First-principles data

[r2SCAN+rVV10] SiO2(101) (α-cristobalite, single SiOH: 4.9 nm⁻²), surface O atom (bonded to H and Si, and to Ti of the adsorbate; level with the adsorbate-free surface's top heavy atom) beside intact adsorbed TiI4, adsorbed at an areal density of 0.61/nm²: bond length O-H = 0.97 Å, bond length O-Si = 1.66 Å, bond length O-Ti (to the adsorbate) = 2.26 Å